Within PBEsol, the band of the antisymmetric N-H stretch of NH2 bonded to Hf and Si (one mode per cell) at the reacting site after the step N-H* + HfCl4 → N-HfCl3* + HCl on α-cristobalite SiO<sub>2</sub>(101) surface with 4.9 NH<sub>2</sub>/nm² (1.6 nm² cell) (remark: not checked against measurements; one of several forms of this termination; the product may have lower forms) is found to have an integrated IR absorption intensity per cell, polarised along the surface normal of 8.6 km/mol.

The band of the symmetric N-C stretch of CH3 bonded to N (mixed with the rock of CH3 bonded to N; one mode per cell) at the reacting site after the step N-H* + SiMe2(NMe2)2 → N-SiMe2(NMe2)* + HNMe2 on β-Si3N4(0001) with 6.0 NH2 and 6.0 NH per nm² (1.5 nm² cell) was studied in PBEsol (remark: not checked against measurements; the product may have lower forms), where its integrated IR absorption intensity per cell, polarised along the surface normal equals 18 km/mol.

Within PBEsol, the band of the bend of OH bonded to three Hf (mixed with the bend of OH bonded to two Hf; the higher in wavenumber of 2 such; one mode per cell) at the reacting site after the step O-H* + HfCl4 → O-HfCl3* + HCl on hydroxylated m-HfO<sub>2</sub>(001) with 7.6 bridging OH/nm² (1.1 nm² cell) (remark: not checked against measurements; the product may have lower forms) is found to have an integrated IR absorption intensity per cell, polarised along the surface normal of 52 km/mol.

Within rev-vdW-DF2, the band of the O-H stretch of hydrogen-bonded OH bonded to Si (one mode per cell) at the reacting site after the step O-H* + Hf(NEtMe)4 → O-Hf(NEtMe)3* + HNEtMe on Si(100)-(2×1), with one OH and one H on each dimer, and every OH on the same side of the row (1.2 nm² cell) (remark: not checked against measurements; the product may have lower forms) is found to have an integrated IR absorption intensity per cell, polarised along the surface normal of 290 km/mol.

The band of the Ge-H stretch of GeH bonded to three Ge (one mode per cell) at the reacting site before the step O-H* + Hf(NMe2)4 → O-Hf(NMe2)3* + HNMe2 on fully passivated Ge(100)-2×1 with one OH on each dimer atom along one side of the row and one H on each along the other (1.3 nm² cell) was studied in PBEsol (remark: not checked against measurements), where its integrated IR absorption intensity per cell, polarised along the surface normal equals 17 km/mol.